crystal & symmetry & case & functional & remark & result & lab value \\
\hline
2H-carborundum & No. 186 & +1.6% (10$\bar{1}$0) biaxial strain, out-of-plane dimension fixed & PBE & - & electron effective mass m* 0.37 m₀ & unstrained SiC (phase not stated): electron mass 0.6 m_e (mean value) \\
In2MnPbTe4 & I-42m & - & PBE & doubtful: it includes the strain energy of another functional's geometry & formation energy -0.12 eV atom⁻¹ & - \\